Computed values

Calculations on neutral He in an interstitial position in Si6Ge5C (#8) (36 atoms per supercell) with DFT-HSE06 yield a calculated largest eigenvalue gap in the neighborhood of the Fermi level of 0.802 eV and a calculated energy of the lowest unoccupied state relative to the highest occupied state of 0.802 eV.
With DFT-PBEsol, we obtain for a Sb2SeTe2(010) slab (#12) (6.3-Å-thick slab) an ionization potential (IP) of 4.6 eV.